Q: What does r2SCAN give for the B_i^0 defect in CrPd14Ga [P4/mmm] (32 atoms per supercell) (remark: doubtful)?
A: The total spin moment m_s of the cell is 6.052 μ_B.

Task: estimate the r2SCAN+rVV10 result for the Cr_V defect (site 3 of 3) in Ba2V3O9 [P21] (1 out of 6).
Answer: total spin moment m_s of the cell 3 μ_B

Q: What does r2SCAN+D3(BJ) give for the Si_As defect in Rb2SrCaAs2 [P-4m2] (1 out of 8)?
A: The total spin moment m_s of the cell is 1 μ_B.

Q: What does r2SCAN give for the Ti_Mn^0 defect in TiMnO4 [Cccm] (36 atoms per supercell)?
A: The total spin moment m_s of the cell is 15 μ_B and the maximum local spin moment is 2.601 μ_B.

Task: estimate the r2SCAN+D4 result for the Bi_Te defect (site 1 of 2) in CsLaTe2 [R3m] (1 out of 14).
Answer: total spin moment m_s of the cell 1 μ_B and maximum local spin moment 0.481 μ_B

Q: What does r2SCAN give for the O_i^0 defect in FrYO2 [P63/mmc] (32 atoms per supercell)?
A: The total spin moment m_s of the cell is 2 μ_B and the maximum local spin moment is 0.981 μ_B.

Task: estimate the optB86b-vdW result for Sr substituting for K in KYRuH6 [F-43m] (1 in 8) (remark: doubtful: the moment doesn't fit the electron count, so bands are partly filled on this k-mesh).
Answer: total spin moment m_s of the cell 0.774 μ_B and maximum local spin moment 0.050 μ_B

Task: estimate the r2SCAN result for the Rb_Ba defect in Ba2BiTaO6 [R-3] (1 out of 6) (remark: doubtful: the moment doesn't fit the electron count, so bands are partly filled on this k-mesh).
Answer: total spin moment m_s of the cell 0.750 μ_B and maximum local spin moment 0.117 μ_B

Q: What does r2SCAN+rVV10 give for the Al_Co defect in Ac2CoSnO6 [C2/m] (1 out of 4) (remark: not the ground state)?
A: The total spin moment m_s of the cell is 8 μ_B and the maximum local spin moment is 2.423 μ_B.

Task: estimate the PBEsol result for the Cu_Ga^0 defect in CuGaSi2O6 [R3] (40 atoms per supercell).
Answer: total spin moment m_s of the cell 2 μ_B and maximum local spin moment 0.382 μ_B

Task: estimate the r2SCAN+D3(BJ) result for the Sb_Se defect (4-fold site) in Rb2ThAg2Se4 [C2/m] (with 12.5% antimony) (remark: doubtful).
Answer: total spin moment m_s of the cell 0.333 μ_B and maximum local spin moment 0.095 μ_B

Task: estimate the WC result for the Mo_Cr defect (4-fold site) in MgCr5Se8 [I-4m2] (1 out of 10).
Answer: total spin moment m_s of the cell 31.93 μ_B and maximum local spin moment 3.371 μ_B

Task: estimate the r2SCAN result for the Zn_Al defect in CrAlF6 [P-31c] (1 out of 6).
Answer: total spin moment m_s of the cell 17 μ_B and maximum local spin moment 2.381 μ_B

Q: What does r2SCAN give for Nb substituting for Bi (next to 3 S) in Bi3Te2S [P-3m1] (1 in 18)?
A: The total spin moment m_s of the cell is 2.054 μ_B and the maximum local spin moment is 0.946 μ_B.

Q: What does r2SCAN give for a substitutional vanadium impurity at the rhenium site in SrReO3 [C2/m] (1 out of 6)?
A: The total spin moment m_s of the cell is 2 μ_B and the maximum local spin moment is 0.525 μ_B.

Q: What does TM give for Pb substituting for Ti (site 2 of 2) in Th2S3-type Ti2O3 [Pnma] (1 in 16)?
A: The total spin moment m_s of the cell is 0.084 μ_B and the maximum local spin moment is 0.028 μ_B.

Q: What does LDA give for Sn substituting for As in NaH4AsO5 [P21/m] (1 in 4)?
A: The total spin moment m_s of the cell is 1 μ_B and the maximum local spin moment is 0.756 μ_B.

Task: estimate the optB88-vdW result for the Na_Mg defect in Mg2GaSbN4 [Pmn21] (1 out of 8).
Answer: total spin moment m_s of the cell 0.999 μ_B and maximum local spin moment 0.222 μ_B

Q: What does TM give for the V_Cd^0 defect in Mg2CdTeO6 [R3] (40 atoms per supercell)?
A: The total spin moment m_s of the cell is 2 μ_B and the maximum local spin moment is 0.333 μ_B.

Q: What does r2SCAN give for S substituting for Br (next to 2 Ca and 1 Mn) in a sheet of Ca2MnBr6 (1 in 18)?
A: The total spin moment m_s of the cell is 14 μ_B and the maximum local spin moment is 4.618 μ_B.

Task: estimate the RS-DDH result for Bi substituting for Se (site 1 of 2) in CdZn5S4Se2 [Pm] (1 in 4) (remark: doubtful).
Answer: total spin moment m_s of the cell 0.500 μ_B and maximum local spin moment 0.168 μ_B

Q: What does r2SCAN+D3(BJ)-ATM give for Sn substituting for Al (site 2 of 2) in InAl2N3 [R3] (1 in 8) (remark: doubtful)?
A: The total spin moment m_s of the cell is 0.125 μ_B and the maximum local spin moment is 0.031 μ_B.

Task: estimate the PBEsol result for the S_O defect (site 4 of 6) in RbMnO2 [P-1] (1 out of 12) (remark: not the ground state).
Answer: total spin moment m_s of the cell 24 μ_B and maximum local spin moment 3.232 μ_B

Task: estimate the r2SCAN+D3(BJ) result for the N_i^0 defect in In4GaAlN6 [P3] (36 atoms per supercell).
Answer: total spin moment m_s of the cell 1.074 μ_B and maximum local spin moment 0.299 μ_B

Q: What does r2SCAN give for the Cu_Mn defect in Mn4Al13Si4 [I-4m2] (1 out of 8) (remark: doubtful: the cells may be in different spin or electronic states, so their differences needn't come from the stated change)?
A: The total spin moment m_s of the cell is 6.603 μ_B and the maximum local spin moment is 1.676 μ_B.

Q: What does r2SCAN+D3(BJ) give for the Cr_Ag defect in AgNCO [Cmcm] (with 25% chromium) (remark: doubtful: the moment doesn't fit the electron count, so bands are partly filled on this k-mesh)?
A: The total spin moment m_s of the cell is 4.075 μ_B and the maximum local spin moment is 3.325 μ_B.

Task: estimate the LDA result for the Sb_Se defect in Cd2SeTe [Pmc21] (1 out of 8) (remark: doubtful: the moment doesn't fit the electron count, so bands are partly filled on this k-mesh).
Answer: total spin moment m_s of the cell 0.750 μ_B and maximum local spin moment 0.336 μ_B

Q: What does HSE06 give for the V_Mn^0 defect in ScMnAsO [P4/nmm] (32 atoms per supercell) (remark: doubtful)?
A: The total spin moment m_s of the cell is 31.2 μ_B.

Q: What does PBEsol give for the V_As^0 defect (next to 4 Al) in InAl5As6 [C2] (48 atoms per supercell)?
A: The total spin moment m_s of the cell is 0.999 μ_B and the maximum local spin moment is 0.075 μ_B.

Q: What does r2SCAN+D4 give for the V_P^0 defect (site 3 of 3) in InAl3P3As [Pmm2] (64 atoms per supercell)?
A: The total spin moment m_s of the cell is 1 μ_B and the maximum local spin moment is 0.065 μ_B.

Q: What does AM05 give for the V_P^0 defect in CsCaP [P4/nmm] (48 atoms per supercell) (remark: doubtful)?
A: The total spin moment m_s of the cell is 0.000 μ_B and the maximum local spin moment is 0.000 μ_B.

Q: What does PBEsol give for Sn substituting for Ga (next to 8 Ga and 4 Mn) in Mn2Ga3 [P4/m] (1 in 18) (remark: doubtful)?
A: The total spin moment m_s of the cell is 29.27 μ_B.